First-principles data

Formula; Space group; System; Method; Remark; Surface energy γ [J/m2]; expt.
rock-salt PbSe; Fm-3m; (001) surface, 12.4 Å film; PET-OMAD-S (machine-learned potential); -; 0.20; -
lithium selenogallate (LiGaSe2); R3m; (11-20) facet, 6.1 Å film; LDA; doubtful: it includes the strain energy of another functional's geometry; 0.40; -
Ni2In3(0001); P-3m1; 5.3 Å film; LDA; doubtful: it includes the strain energy of another functional's geometry; 1.26; -
CdHgSTe(11-20); P3m1; 4.4 Å film; SevenNet-l3i5 (machine-learned potential); -; 0.06; -
In4GaAs5(11-20); R3m; 4.2 Å film; MACE-MPA-0+D3(BJ) (machine-learned potential); -; 0.60; -
L12 MgAg3(111); -; 9.4 Å film; r²SCAN; -; 0.93; -
K2HgO2(110); I4/mmm; 8.3 Å film; SevenNet-l3i5 (machine-learned potential); -; 0.14; -
magnesium ditantalate (MgTa2O6); P42/mnm; (100) facet, 7.1 Å film; GGA-PBEsol; -; 1.23; -
Lu2In3N5(010); Immm; 9.5 Å film; LDA; doubtful: it includes the strain energy of another functional's geometry; 1.18; -
PdCuSn2; Pnnm; (010) surface, 3.5 Å film; GGA-PBE; -; 0.71; -
rhenium (Re); P63/mmc; (0001) facet, 15.7 Å film; GGA-PBE; -; 2.73; -
LaNiGa2; Cmmm; (100) surface, 10.7 Å film; LDA; doubtful: it includes the strain energy of another functional's geometry; 1.47; -
Sn3SiGe2C6(010); Cm; 15.3 Å film; r²SCAN; doubtful: it includes the strain energy of another functional's geometry; 1.98; -
Sb4SeTe5(010); Cm; 8.5 Å film; r²SCAN; doubtful: it includes the strain energy of another functional's geometry; 0.22; -
halite (common salt); -; (001) facet, 8.4 Å film; SCAN; doubtful: it includes the strain energy of another functional's geometry; 0.21; surface energy 0.3 J/m² ((001) face, extrapolated to 0 K, cleavage or contact angle)
MnCoB2(100); Pmn21; 7.6 Å film; SevenNet-l3i5 (machine-learned potential); -; 2.64; -
In4AlP4Sb; Cm; (010) surface, 8.4 Å film; GGA-PBE; -; 0.52; -
Mo2AsP(100); Pmn21; 5.0 Å film; GGA-PBE; -; 1.65; -
Al2CoCu(110); P4/mmm; 6.0 Å film; r²SCAN; doubtful: it includes the strain energy of another functional's geometry; 1.80; -
Ge3C; R3m; (11-20) surface, 7.3 Å film; GGA-PBE; -; 0.57; -
W2Co2BP(010); Pmn21; 11.7 Å film; PW91; doubtful: it includes the strain energy of another functional's geometry; 2.51; -
Ti2CoCu(010); P21/m; 6.0 Å film; PET-OMat-S (machine-learned potential); -; 1.66; -
NiRu(11-20); R-3m; 3.9 Å film; WC; -; 3.16; -
In2Al3P2As3(11-20); R3m; 6.1 Å film; GGA-PBEsol; -; 0.76; -
CsCl-type ScAg(110); -; 9.7 Å film; GGA-PBE; -; 1.11; -
lithium tetraselenophosphate (Li3PSe4); I-42m; (100) facet, 11.9 Å film; RPBE+D3; doubtful: it includes the strain energy of another functional's geometry; 0.49; -
alpha-aluminium(111); -; 9.3 Å film; GGA-PBE; -; 0.86; Al (Fm-3m): mean surface energy 1.14 J/m² (in ultra high vacuum or helium)
Co2GeSi; P21; (001) surface, 9.0 Å film; optB88-vdW; doubtful: it includes the strain energy of another functional's geometry; 1.83; -
magnesium germanium nitride (MgGeN2); P3m1; (11-20) facet, 9.6 Å film; PBEsol+D3; -; 1.50; -
elemental thallium (Tl); Im-3m; (111) facet, 9.2 Å film; GGA-PBEsol; doubtful: it includes the strain energy of another functional's geometry; 0.33; Tl (phase not stated): mean surface energy 0.562 J/m² (525 to 559 K)
Pb2SSe(11-20); R-3m; 6.4 Å film; GGA-PBEsol; -; 0.61; -
rock-salt zirconium(III) nitride(001); -; 13.7 Å film; revPBE; doubtful: it includes the strain energy of another functional's geometry; 1.11; -